Task: estimate the vdW-DF3-opt2 result for the face-centered cubic Sr(3 3 1) surface.
Answer: workfunction 2.74 eV
In experiments on Sr (Fm-3m), the work function is 2.74 eV (approximate, photoelectric threshold).

Task: estimate the r2SCAN+rVV10 result for the KCd<sub>2</sub>Sb<sub>2</sub>(1 0 3) surface in I4/mmm.
Answer: workfunction 3.76 eV

Q: What does DFT-r2SCAN give for the Pd<sub>4</sub>InSb(1 1 4) surface in Pnma?
A: The workfunction is 4.62 eV.

Task: estimate the DFT-PBEsol result for the MgPd<sub>2</sub>Ag(1 0 0) surface in I4/mmm.
Answer: workfunction 4.48 eV